* Tl2Ti2O7 (space group C2/m): G₀W₀@r²SCAN, before the exciton calculated band gap by G0W0, before the exciton 3.22 eV
* NaCu4Sb2 (space group R-3m): r²SCAN+rVV10 energy of formation -0.11 eV/atom